Calculated properties

## Mg₂Al₂S₂Se₃ (No. 164)
rVV10 results
mean electron effective mass: 0.18 m_e

## Ba₂CaSe₃ (No. 164)
SCAN+rVV10 results
mean electron effective mass: 0.41 m_e

## HfZrN₂O (No. 107)
MS0 results
remark: doubtful
mean electron effective mass: 0.35 m_e

## ZrTiHfS₆ (No. 8)
r²SCAN+D3(BJ) results
remark: doubtful
mean electron effective mass: 0.78 m_e

## RbRhTe2 (R-3m)
DFT (PBEsol) results
mean electron effective mass: 0.17 m_e

## AgAsO3 (C2/m)
PBEsol+D3(BJ) results
mean electron effective mass: 0.25 m_e

## Cu₂AlGaTe₄ (No. 82)
r²SCAN-L results
remark: doubtful
mean electron effective mass: 0.24 m_e

## Ca₂LaBiO₆ (No. 12)
AM05 results
mean electron effective mass: 0.56 m_e

## RbInSe (Cmcm)
HISS results
mean electron effective mass: 0.13 m_e

## BiInO₂S (No. 99)
hybrid DFT (HSE06) results
mean electron effective mass: 0.34 m_e

## LiYPdPb (No. 216)
DFT (r2SCAN) results
remark: doubtful
mean electron effective mass: 0.48 m_e

## B₆PAs₃Sb₂ (No. 156)
DFT (r2SCAN) results
mean electron effective mass: 0.35 m_e

## Ga2Al3As5 (R3m)
DFT (r2SCAN) results
mean electron effective mass: 0.10 m_e

## FrRbAg2Te2 (P-3m1)
MVS results
mean electron effective mass: 0.18 m_e

## ordered Si₀.₇₅Ge₀.₂₅Cl₂ (No. 6)
rVV10 results
mean electron effective mass: 0.37 m_e

## SbSO₃F (No. 11)
DFT (LDA) results
mean electron effective mass: 1.19 m_e